| Formula | Symmetry | Method | Result |
|---|---|---|---|
| AlMgLa3SrO8 | Amm2 | hybrid DFT (HSE06) | atomic volume 13.1 Å³ per atom |
| CuSr2F6 | Cmce | Boltzmann equation in the hybrid HSE06 | ratio of coherences' conductivity κC to total lattice thermal conductivity at 300 K (Boltzmann equation, HSE06) 16.42 %; mean phonon Γ/ω (HSE06, 300 K) 4.7 % |